DFT results

Calculations on Pt replacing Zn in ZnInGaO₄ (R3m) (ordered cell, q = +2, 2 unpaired spins, no phonon-electron scattering, n_def = 1e20 cm⁻³, isotropic average) with PBEsol (partly with r²SCAN force constants) + T-matrix and Boltzmann transport (remark: the same calculation in r2SCAN missed its lab check on dopants that give free carriers; the defect's scattering is probably a little low; leaves out scattering by the defect's spin or reorientation; the real, disordered material conducts heat much less well) yield a κ_lat at 300 K with the defect modeled as a pure force-constant perturbation of 15.8 W/m·K.

Calculations on a Si vacancy in β-Si₃N₄ (P6₃/m) (overall spin moment 2 μB when the defect charge is 0, 1 μB when it is -1) with HSE06 (remark: such energies were too low in their lab check) yield a vertical emission energy for radiative capture of an electron by the defect in charge state 0 of 3.73 eV, an E_opt (vertical), electron photoionization to the conduction band from charge -1 of 5.35 eV, a vertical emission energy for radiative hole capture at charge state -1 of 0.42 eV and a vertical photoionisation energy for hole release from charge state 0 of 2.04 eV.

Calculations on Au replacing Hf in monoclinic HfO₂ (P2₁/c) (overall spin moment 1 μB when the defect charge is -2, 0 μB when it is -3) with HSE06 (remark: it has rearranged away from the named sites; such energies were too low in their lab check) yield a vertical emission energy for radiative capture of an electron by the defect in charge state -2 of 0.50 eV and an E_opt (vertical), electron photoionization to the conduction band from charge -3 of 4.27 eV.

Calculations on an O atom (bonded to 3 Ga at 1.82 to 1.87 Å) in a-Ga₂O₃ (defect-free quenched configuration #2) with HSE06 on r²SCAN geometries (remark: such values missed their lab check; a learned potential made the glass) yield a C_Q(¹⁷O) of 5.30 MHz.

Calculations on an O atom (bonded to 2 In and 1 Ga at 1.82 to 2.18 Å) in amorphous indium-gallium oxide (3:1 In:Ga) (defect-free quenched configuration #3) with r²SCAN with semicore states (remark: such values missed their lab check; a learned potential made the glass) yield a C_Q(¹⁷O) of 4.14 MHz.

Calculations on the gas-phase reaction Pt(CO)3(py) → Pt(CO)2(py) + CO (py: pyridine) with a collision-limit estimate on ωB97M-V//PBE0-D3(BJ) (remark: not checked against measurements; at the collision or kT/h limit) yield a common logarithm of an upper bound on the high-pressure-limit rate constant in s⁻¹ at 400 °C of 13.1.

With r²SCAN+rVV10//rev-vdW-DF2, we obtain for the reaction Rh(EtCp)(CO)2* + O* → Rh(EtCp)(CO)* + CO2* on Rh(111) (remark: this method puts whole depositions too far uphill; the slab's lower magnetic state isn't used) a ΔrE for separately adsorbed species of 0.55 eV.

Calculations on the elementary step SiBrCl* + * → SiBr* + Cl* on NbSi₂(101̄2) with Si termination with harmonic transition-state theory on r²SCAN+rVV10//rev-vdW-DF2 (remark: the same calculation in rev-vdW-DF2 missed its lab check on barriers) yield a log10(kf/s⁻¹) at 200 °C of 9.2, a log10(kf/s⁻¹) at 300 °C of 9.8, a log10(kf/s⁻¹) at 400 °C of 10.2 and a log₁₀(k_−1/s⁻¹), reverse step, per site with θ = 1 for each reacting adsorbate, T = 300 °C of 1.6.

With rev-vdW-DF2, we obtain for Ir(PF₃) adsorbed on Si-terminated IrSi(011) (axes b < a < c) a net Bader charge of the adsorbate of -0.66 e, a work function shift on adsorption at 1 adsorbate per 1.57 nm² of 0.21 eV and a harmonic ν_max of the adsorbate of 827 cm^-1.

With ωB97M-V//ωB97X-D3(BJ), we obtain for gas-phase fragmentation of the (CF₃)₂CO⁻ anion to F⁻ and neutral CF₃C(O)CF₂ (parent molecule: hexafluoroacetone) (remark: not checked against measurements) an E_diss at 0 K of 2.80 eV.

With rev-vdW-DF2, we obtain for the reaction Al(N(CH3)2)2(Cp)* → Al(N(CH3)2)2* + (Cp)* on Al/Ni-terminated NiAl(110) a dTS(Al-C), breaking bond of 2.81 Å, a TS imaginary mode frequency with a frozen slab (absolute value) of 119 cm^-1, a net Bader charge of the adsorbate at the transition state of -0.24 e and a zero-point energy correction to the forward activation energy of -0.08 eV.

Calculations on the gas-phase dissociative electron attachment e⁻ + Mo(iPrCp)H → Mo(iPrCp)⁻ + H with B2GP-PLYP-D3(BJ)//ωB97X-D3(BJ) (remark: not checked against measurements; a ground state's spin is unsure) yield a 0 K thermochemical limit for the reaction of 2.30 eV.

Calculations on a Si vacancy in Pd₂Si (P6̄2m) (silicon site at Wyckoff position 2c) with r²SCAN + defect scattering theory (remark: not checked against measurements; the crystal distorts easily, so it may depend on the cell; a host atom left its site as it relaxed; may depend on the cell's size) yield an orientationally averaged specific residual resistivity (dilute limit) of 49.0 μΩ cm per at.%, a dρ_0,a/dc (c → 0) of 58.6 μΩ cm per at.% and a c-axis residual resistivity per atomic percent in the dilute limit of 29.9 μΩ cm per at.%.

Calculations on a Ga atom (neighbours O at 1.90, 1.92, 1.94, 1.95 and 2.02 Å; H at 2.07 Å; nearest metal Ga at 2.90 Å; 2.07 Å from the defect) at interstitial H (charge 0; as H on metal; nearest metals Ga at 2.1 Å, Ga at 2.1 Å, Ga at 2.6 Å, Ga at 3.0 Å and Ga at 3.1 Å) in amorphous In-Ga oxide (In:Ga = 1:5) with r²SCAN (remark: a learned potential made the glass; this method's Ga and In couplings were 30 to 70% too small in two measured radicals; the isotropic part lacks core polarization; this form is never the stable one in HSE06) yield an A_iso(⁶⁹Ga) of -131 MHz, a ⁶⁹Ga hyperfine tensor eigenvalue closest to zero of -116 MHz, a ⁶⁹Ga hyperfine principal value (intermediate in magnitude) of -137 MHz and a largest-magnitude ⁶⁹Ga A-tensor principal component of -140 MHz.

With ωB97M-V without VV10//ωB97X-D3(BJ), we obtain for gaseous GeH2Br2 (name: dibromogermane) a permanent dipole moment of 1.75 D.

Calculations on the gas-phase dissociative ionization e⁻ + ZrCl3(NHMe) → ZrCl3⁺ + NHMe + 2 e⁻ with r²SCAN-D4//ωB97X-D3(BJ) (remark: not checked against measurements) yield a 0 K thermochemical limit for the reaction of 11.65 eV.

Calculations on the reaction S-S + HF → S-F + H-S of one molecule with one S-S bond in GeS₂ (amorphous) (at one 2.02 Å bond picked for a low product and as typical, with the attacked S bonded to 1 S and 1 Ge, and the leaving S to 1 S and 1 Ge at an angle of 105° to the bond, in the product) with r²SCAN+rVV10 (remark: a learned potential made the glass) yield a distance d between the S at the site of attack and the leaving S of 2.62 Å, a d(S–F) between the attacked atom and the F from the molecule of 1.70 Å, a d(F_molecule–H_transferred) of 4.52 Å and an interatomic distance between the departing S and the migrating H of 1.36 Å.

With rev-vdW-DF2, we obtain for the reaction CH2CH* → CH2* + CH* on Ru(0001) (remark: not checked against measurements) a ΔrE for separately adsorbed species of -0.38 eV.

With r²SCAN+rVV10, we obtain for orthorhombic Pca2_1 HfO₂ doped with Si on 3.12% of the cation sites, with uncompensated vacancies on 1.56% of the O sites (σ = 0, Hf₃₁SiO₆₃ SQS (one configuration), lowest path found for P reversal of 32 f.u., no constraint on the path) (remark: the saddle is unconfirmed) a volume per cation at the transition state of 34.72 Å^3 and a calculated VBM–CBM gap (at the transition state) of 2.04 eV.

Calculations on the recoil ejection of Si(CH3) from the surface of Si(111), with one CH3 on each top Si atom (COM kick to Si(CH₃) along the outward normal, E_recoil = 8.971 eV, 3 Si-Si bonds to slab, group's Si at depth 2.30 Å from topmost atom, A_cell = 1.15 nm², T = 0 K, one run) with r²SCAN molecular dynamics yield a mag. moment on the Si(CH₃) (atomic spheres, 120.76 fs) of 0.30 Bohr magnetons and a mag. moment on the Si(CH₃) (atomic spheres, 152.26 fs) of 0.31 Bohr magnetons.

With PBEsol, we obtain for ZrO₂:Fe (Pca2₁, 6.25% cation-site substitution, 1.56% of O sites vacant for charge balance) (mechanically free, single Zr₃₀Fe₂O₆₃ SQS, monodomain, long axis as 1, polarization as 3, sign of P taken from the fluorite reference) (remark: not checked against measurements) a piezoelectric stress coefficient e33 of -1.24 C/m², a piezoelectric stress coefficient e31 of -1.36 C/m², a piezoelectric stress coefficient e32 of -1.71 C/m², a piezoelectric stress coefficient e15 of -0.20 C/m² and a piezoelectric stress coefficient e24 of 0.85 C/m².

Calculations on sulfur-doped InAs (F-43m) with a dopant concentration of 6.6×10²⁰ atoms/cm³ (3.7% of the arsenic replaced) (ordered neutral dopants, r2SCAN+rVV10 lattice parameters of the pristine host, spin-orbit coupling neglected) with TASK on r²SCAN geometries (remark: not checked against measurements) yield a calculated host bandgap before doping of 0.654 eV.

With LDA, we obtain for (Al, Ta) co-doped rutile TiO₂ with 1 Al and 1 Ta on Ti sites in 8 formula units (monodomain (001) epilayer, 0% biaxial strain, most stable arrangement identified, sp. gr. Cm, ideal rutile crystal axes a ≤ b, constant-strain conditions at 0 K) (remark: the same calculation in r2SCAN+rVV10 missed its lab check; the cell is polar, so this may be a frozen ferroelectric's response; undoped rutile TiO2 comes out much too soft) a lowest principal static k-value of 81.4, a second-largest eigenvalue of the total (electronic + ionic) dielectric tensor of 92.0 and a largest eigenvalue of the static dielectric tensor of 142.

Calculations on F bound to the Ti vacancy in TiAlN₂ (I4₁/amd) (F next to 2 Ti and 5 N and 1 Al, one Al atom moved from its own site to a site of Ti) with RPBE on rescaled r²SCAN geometries (remark: not checked against measurements; the lone vacancy reconstructs, with one Al atom moved from its own site to a site of Ti) yield a binding energy of interstitial fluorine to the vacancy excluding ZPE (positive for attraction) of 1.09 eV and a F–vacancy binding energy (relative to interstitial F, positive for attraction, with r2SCAN ZPE correction) of 1.08 eV.

Calculations on O replacing N adjacent to a N vacancy in AlN (charge +1, spin 1/2, about Cs symmetry, nucleus: Al with 3 N at 1.88 to 1.92 Å, 2.92 Å from the atom with the most spin) with PBEsol on HSE06 geometries yield a ²⁷Al CQ of 8.99 MHz and an atomic spin population (Voronoi partitioning) of 0.099 electrons.

Calculations on the reaction Si-CH3 + H2S → Si-SH + CH4 of one molecule with one Si-CH3 bond in Si₃₆N₂₂C₂₈H₅₄ model of a-SiCN:H at 39 at% H (at one 1.87 Å bond picked for a low product, with the attacked Si bonded to 2 N and 2 C, and the leaving C to 3 H and 1 Si at angles of 109°, 110° and 114° to the bond, in the product) with r²SCAN+rVV10 (remark: the glass is a bond-switching model) yield a Bader charge on the attacked Si atom of 2.86 e and a Bader charge of the molecule-derived S of -0.66 e.

Calculations on an O atom (bonded to 2 In and 2 Zn at 1.96 to 2.16 Å) in amorphous In-Ga-Zn-O (In:Ga:Zn = 2:1:2) (defect-free quenched configuration #3) with HSE06 on r²SCAN geometries (remark: such values missed their lab check; a learned potential made the glass; the sign means little, as η is near 1) yield a C_Q(¹⁷O) of -2.87 MHz.

With LDA, we obtain for a (111) SrTiO₃/SrSnO₃ perovskite SL (1/1 cation-layer stacking, stress-free, P21/c symmetry, apc ≤ bpc ≤ cpc) (remark: the same calculation in PBEsol on the r2SCAN+rVV10 structure missed its lab check) an aa component of the electronic dielectric tensor of 4.96, an ε^∞_bb of 4.98 and a c-axis electronic dielectric constant of 4.98.

With ωB97X-D3(BJ), we obtain for gaseous SiH2(SH)⁻ (singlet, anion of: dihydrido(sulfanyl)silicon) a Hirshfeld charge of the silicon atom of -0.33 e, a Hirshfeld charge q per single-atom H ligand on the central Si of -0.16 e and a Hirshfeld charge of the sulfanyl group of -0.35 e.

With r²SCAN, we obtain for La replacing Ta in orthorhombic Ta₃N₅ (Wyckoff position 8f, coordinated by 6 N at 2.09 Å on average) a La–N nearest-neighbour bond length for charge +4 of 2.16 Å, a distance of the La atom from the lattice site, charge +4 of 1.70 Å, a La–N nearest-neighbour bond length for charge 0 of 2.33 Å, a distance of the La atom from the lattice site, charge 0 of 0.55 Å, a La–N nearest-neighbour bond length for charge -2 of 2.18 Å and a distance of the La atom from the lattice site, charge -2 of 0.29 Å.

With HSE06 on r²SCAN+rVV10 geometries, we obtain for 3L-MoSe₂ with AbA/CaC/AbA stacking order (registry given bottom first, anions in caps) (remark: not checked against measurements) a V_2 − V_1 (mean electrostatic potential at each layer's atoms, layers numbered from the bottom) of 52.9 mV and a V_3 − V_2 (mean electrostatic potential at each layer's atoms, layers numbered from the bottom) of -52.9 mV.

Calculations on the 14 Zn atoms in amorphous In-Ga-Zn-O (In:Ga:Zn = 3:1:1) (defect-free quenched configuration #2) with r²SCAN with semicore states (remark: such values missed their lab check; a learned potential made the glass) yield an overall mean magnitude of the ⁶⁷Zn NMR quadrupolar coupling C_Q of 20.9 MHz, a ⟨abs(C_Q)⟩ of ⁶⁷Zn over the 9 sites with 4 Zn–O bonds each of 20.9 MHz and a ⟨abs(C_Q)⟩ of ⁶⁷Zn over the 5 sites with 5 Zn–O bonds each of 21.0 MHz.